{"compound": "PbRe electrode on a-ZrO2", "method": "r²SCAN", "remark": "a learned potential made the glass; this method failed a lab check: effective work function on HfO₂", "effective work function [eV]": 4.21}
{"compound": "2D heterostructure bismuth selenide/molybdenum ditelluride", "method": "HSE06 with r2SCAN's spin-orbit shift", "remark": "unreliable, as it has next to no gap", "calculated band gap E_g of MoTe2 [eV]": 1.37, "calculated band gap E_g of Bi2Se3 [eV]": 0.915}
{"compound": "bismuth tetratitanate (100) deposited on zinc gallium selenide (001)", "method": "r2SCAN+rVV10", "minimum interfacial distance [Å]": 1.86}
{"compound": "AlCdF6Na", "space_group": "No. 62", "method": "r²SCAN", "compression modulus [GPa]": 65}
{"compound": "antimony(01-15) deposited on triiron silicide (100)", "method": "r2SCAN+rVV10", "work of separation (WoS) [J/m2]": 2.19, "minimum interfacial distance [Å]": 2.53, "contact potential V_c [eV]": -0.115}
{"compound": "Ir(111) on SrF2(111) (fluorite structure)", "method": "r2SCAN+rVV10", "film–substrate separation [Å]": 2.37}
{"compound": "monolayer TiS3 on VS2", "method": "r2SCAN+rVV10 with HSE06 band edges", "remark": "this method failed a lab check: a barrier's change between two contacts, against spectra", "Schottky barrier Φ_n [eV]": 0.830, "Schottky barrier Φ_p [eV]": 0.285}
{"compound": "LaOBr on SnS", "method": "r2SCAN+rVV10", "binding energy per unit area [meV/Å^2]": 12.6, "interfacial distance [Å]": 3.48, "interface dipole Δ [eV]": -0.136}
{"compound": "scandium oxide (100)/hafnium oxide (001) (Pbca)", "method": "r2SCAN+rVV10 with HSE06 band edges", "valence band offset E_v(Sc2O3) − E_v(HfO2) [eV]": 0.587, "conduction band offset E_c(Sc2O3) − E_c(HfO2) [eV]": 0.263}
{"compound": "chromium(110) on M′-fergusonite-structured yttrium tantalate (010)", "method": "r2SCAN+rVV10", "film–substrate separation [Å]": 1.46}
{"compound": "terbium(0001) deposited on yttrium dihydride (111)", "method": "r2SCAN+rVV10", "work of separation (WoS) [J/m2]": 1.98, "minimum interfacial distance [Å]": 2.25, "contact potential V_c [eV]": 0.421}
{"compound": "cubic boron nitride (110)/t-HfO2(101), fit 3", "method": "r2SCAN+rVV10 with HSE06 band edges", "valence band offset E_v(BN) − E_v(HfO2) [eV]": 1.02, "conduction band offset E_c(BN) − E_c(HfO2) [eV]": 0.508}